Simulation summary

DD-PBE0 on HSE06 geometries predicts that the point defect Mn_Zr in monoclinic zirconium(IV) oxide (charge +1, spin 2, about C1 symmetry, nucleus: Zr with 7 O at 2.04 to 2.28 Å, 3.14 Å from the atom with the most spin) (remark: hardly checked against measurements for such a metal; the isotropic part is numerically unsure by about 3 MHz; the isotropic part lacks core polarization) has a ⁹¹Zr Fermi contact term A_iso of -3.72 MHz.